Simulation summary

Compound & Symmetry & Functional & Tuned share of exact exchange at short range [%] & Spread of the Wannier function that it's tuned on [Å²] \\
\hline
Hf₂SnO₆ & Cmmm, No. 65 & an optimally tuned hybrid (PBE-based) & 25.4 & 0.87 \\